Simulation summary

compound, space group, system, theory, remark, relaxed work of separation (both faces together) [J/m²]
Cu, Fm-3m, "cleavage fracture on a (111) plane decorated with S_Cu substitutional defects, S areal density 6.03 nm⁻², i.e. 1 per 3 in-plane primitive cells, uncharged cell, interlayer spacing 2.06 Å at the cut", DFT (r2SCAN), not checked against measurements, 1.557
Ru, P6_3/mmc, "cleavage fracture on a (0001) plane decorated with Fe_Ru substitutional defects, Fe areal density 3.95 nm⁻², i.e. 1 per 4 in-plane primitive cells, uncharged cell, interlayer spacing 2.13 Å at the cut", PBEsol on rescaled r²SCAN geometries, not checked against measurements; may be of another magnetic state, 6.00